Compound, Case, Method, Remark, Bader atomic charge q(Mo) in the electronic ground state [e], Atoms-in-molecules (AIM) charge on Mo with the core vacancy present and its charge counted [e]
clean Mo(110), "surface Mo atom (bonded to 10 Mo, and to F and C of the adsorbate; level with the adsorbate-free surface's top heavy atom; one of 2 alike) beside intact adsorbed CF2, θ = 0.89 nm⁻²", r2SCAN on r2SCAN+rVV10 geometries, "at best metastable, as a reacted form is lower", 0.20, -0.23